DFT results

Within RPBE on r2SCAN geometries, K diffusion by exchange with a vacancy in RuAl in Pm-3m (replacing ruthenium, with a ruthenium-site vacancy as its partner) (remark: not checked against measurements; may not be converged with the cell's size) is found to have a solute-vacancy binding energy (positive if they attract) of 0.66 eV.